Simulation summary

We ran B3LYP-D4/C-PCM with no outer waters on [Ca(C6H5O7)(OH)(H2O)3]²⁻(aq) (distorted capped trigonal prismatic, singlet, ligand bound by 1 alcohol OH and 2 carboxyl O, protonated at coordinated alcohol O; ligand, in any protonation state: citrate) and found that its highest harmonic wavenumber is 3856 cm-1.